ZnSnAsP [I212121], 1 + 1 superlattice / MACE-MPA-0 (machine-learned potential) / bulk modulus 66 GPa
Ta2Mo3W3 [Pmmn], 2 + 2 superlattice / PET-OMAD-S (machine-learned potential) / bulk modulus 255 GPa
Pt$_4$CoNi [P4/mmm], superlattice with a 1 + 1 repeat / EAM (force field) / bulk modulus 244 GPa
Nb$_2$IrPtSi$_2$ [Pmc2$_1$], superlattice with a 1 + 1 repeat / PET-OMat-S (machine-learned potential) / bulk modulus 228 GPa